the study of adsorption in HSE06 (starting from r2SCAN's structures) gives a (111)-oriented surface of hafnium zirconium oxide HfZr₃O₈ in No. 111 (remark: on one of two sides that nearly tie) an E_ads(F) from HSE06 of 0.89 eV.
the study of adsorption in HSE06 (starting from r2SCAN's structures) gives the (100) surface of Sr2Zr3O8 in C2/m an E_ads(F) from HSE06 of 1.88 eV.
the study of adsorption in HSE06 (starting from r2SCAN's structures) gives the (001) surface of ZrO2 in P42/nmc (slab: large) an E_ads(F) from HSE06 of 1.47 eV.
the study of adsorption in HSE06 (starting from r2SCAN's structures) gives the (001) surface of orthorhombic CaHfO3 in Pnma (slab: large) an E_ads(F) from HSE06 of 0.48 eV.
the study of adsorption in HSE06 (starting from r2SCAN's structures) gives a (100)-oriented surface of chromium molybdenum oxide Cr₂Mo₃O₁₂ in No. 60 (slab: large) an E_ads(F) from HSE06 of 1.31 eV.